Computed values

[r2SCAN+rVV10] OH-terminated amorphous SiO2 (4.1 OH nm⁻²), RuO4 adsorbed on a full inhibitor layer of octylphosphonic acid (bound by OctPO3H2 + OH* → PC8H18O3* + H2O; 4.1 per nm²), less one molecule per cell,, 1.45 nm² cell (remark: not checked against measurements; one patch of a glass that a learned potential made; the reference layer relaxed to a lower form; the slab has a lower form): molecular adsorption energy, E(surface + molecule) − E(surface) − E(molecule) = -0.61 eV